First-principles data

- SiF2 on α-cristobalite SiO2(101) with 4.9 single silanols per nm², coverage 0.61 per nm², reacted: SiOHF2 (with OH from the surface, on Si): r2SCAN+rVV10 (remark: this method missed its lab check; other products may be lower) reactive adsorption energy from the gas (negative if exothermic) -1.88 eV
- GeCl4 adsorbed on amorphous HfO2 with 6.7 OH per nm², coverage 0.84 per nm², reacted: split into GeCl3 (on O) and Cl (on Hf), 1 Ge-Cl bond opened: rev-vdW-DF2//r2SCAN+rVV10 (remark: not checked against measurements; one small patch, and a learned potential made the glass; other products may be lower) reactive adsorption energy from the gas (negative if exothermic) -1.30 eV
- HfCp2Me2 adsorbed on Si(100)-(2×1), with one Cl on each dimer atom, coverage 0.85 per nm², reacted: split into HfC11H13Cl (with Cl from the surface, unbound) and CH3 (on Si), 1 Hf-C bond opened: r2SCAN+rVV10 (remark: not checked against measurements; other products may be lower) reactive adsorption energy from the gas (negative if exothermic) -1.95 eV
- SF6 adsorption complex on Si0.5Ge0.5(100)-(2x1) at an hydrogen coverage of one atom per dimer atom, coverage 0.82 per nm², reacted: split into SF4 (unbound) and 2 × F (on Si), 2 S-F bonds opened: rev-vdW-DF2//r2SCAN+rVV10 (remark: not checked against measurements; one random arrangement of the alloy; other products may be lower) reactive adsorption energy from the gas (negative if exothermic) -3.86 eV
- SiH3(NEt2) adsorbed on bare Co(0001), coverage 1.19 per nm², reacted: split into SiC4H11N (on Co) and 2 × H (on Co), 2 Si-H bonds opened: rev-vdW-DF2 (remark: the same calculation in r2SCAN+rVV10 missed its lab check; other products may be lower) reactive adsorption energy from the gas (negative if exothermic) -2.87 eV
- SiMe2(NMe2)2 adsorbed on hydroxylated anatase TiO2(001), with 4.7 terminal OH per nm², coverage 0.78 per nm², reacted: SiC6H19N2 (with H from the surface, unbound): RPBE-D3//r2SCAN+rVV10 (remark: not checked against measurements; the real surface's reconstruction is left out; other products may be lower) reactive adsorption energy from the gas (negative if exothermic) -1.49 eV
- hexafluoroacetylacetone (enol) adsorbed on hydroxylated monoclinic ZrO2(-111), with 4.5 bridging OH per nm², coverage 0.75 per nm², reacted: split into C5HO2F6 (on Zr) and H (on O), 1 O-H bond opened: r2SCAN+rVV10 (remark: not checked against measurements; other products may be lower) reactive adsorption energy from the gas (negative if exothermic) -2.10 eV
- GeCl4 on O-precovered Ru(0001) (quarter monolayer, hcp hollows, 2×2 periodicity), coverage 0.99 per nm², reacted: split into GeCl2 (on O and Ru) and 2 × Cl (on Ru), 2 Ge-Cl bonds opened: rev-vdW-DF2 (remark: not checked against measurements; other products may be lower) reactive adsorption energy from the gas (negative if exothermic) -3.16 eV
- NF3 on O-terminated TiN(111), with a full O layer occupying the next N layer's sites, coverage 1.08 per nm², reacted: split into NF2 (on Ti) and F (on Ti), 1 F-N bond opened: r2SCAN+rVV10 (remark: not checked against measurements; an idealized termination; other products may be lower) reactive adsorption energy from the gas (negative if exothermic) -3.12 eV
- SiH2Cl2 adsorption on GaN(0001) covered by OH on 0.75 and H2O on 0.25 of the top Ga atoms, coverage 0.95 per nm², reacted: split into SiOH3Cl (with OH from the surface, unbound) and Cl (on Ga), 1 Si-Cl bond opened: rev-vdW-DF2//r2SCAN+rVV10 (remark: not checked against measurements; the slab has an unscreened polarization field; the surface is metastable, as it has a lower form; other products may be lower) reactive adsorption energy from the gas (negative if exothermic) -1.02 eV
- SiH3(NMe2) adsorbed on bare RuAl(110), coverage 1.00 per nm², reacted: split into SiC2H7N (on Al and Ru) and 2 × H (on Ru), 2 Si-H bonds opened: rev-vdW-DF2 (remark: the same calculation in r2SCAN+rVV10 missed its lab check; other products may be lower) reactive adsorption energy from the gas (negative if exothermic) -3.61 eV
- W(CO)6 adsorbed on amorphous Si3N4 with 4.3 NH2 and 4.3 NH per nm², coverage 0.86 per nm², reacted: 1 of its C on 1 N, 1 of its O on 1 Si, inserted into a surface bond, and in the surface 1 Si-N bond opened: rev-vdW-DF2//r2SCAN+rVV10 (remark: not checked against measurements; one small patch, and a learned potential made the glass; the surface is metastable, as it has a lower form; other products may be lower) reactive adsorption energy from the gas (negative if exothermic) -1.02 eV
- atomic H adsorbed on Ge(100)-(2×1), with one H on each dimer atom, coverage 0.78 per nm², reacted: H2 (with H from the surface, unbound): ωB97M-V//r2SCAN+rVV10 (remark: not checked against measurements; other products may be lower) reactive adsorption energy from the gas (negative if exothermic) -1.42 eV
- HI(ads) on a-Al2O3, OH site density 7.2 /nm², coverage 0.90 per nm², reacted: split into I (unbound) and H (on O), 1 I-H bond opened: RPBE-D3//r2SCAN+rVV10 (remark: not checked against measurements; one small patch, and a learned potential made the glass; the surface is metastable, as it has a lower form; other products may be lower) reactive adsorption energy from the gas (negative if exothermic) -1.21 eV
- EtSH adsorbed on Mo(110), with half a layer of O in threefold hollows (2×1), coverage 0.89 per nm², reacted: split into C2H5S (on Mo) and H (on Mo), 1 S-H bond opened: vdW-DF2 (remark: not checked against measurements; other products may be lower) reactive adsorption energy from the gas (negative if exothermic) -1.42 eV
- NF3 adsorbed on bare cubic TaN(100), distorted, coverage 0.65 per nm², reacted: split into N (on Ta) and 3 × F (on Ta), 3 F-N bonds opened: vdW-DF2 (remark: the same calculation in r2SCAN+rVV10 missed its lab check; the slab relaxes otherwise than in r2SCAN+rVV10; the thin slab distorts; the surface is metastable, as it has a lower form) reactive adsorption energy from the gas (negative if exothermic) -17.20 eV
- SiCl4 adsorbed on InP(100)-(2×2), ending in P dimers with one H each, coverage 0.72 per nm², reacted: split into SiCl3 (on P) and Cl (on In), 1 Si-Cl bond opened: RPBE-D3//r2SCAN+rVV10 (remark: not checked against measurements; other products may be lower) reactive adsorption energy from the gas (negative if exothermic) -0.72 eV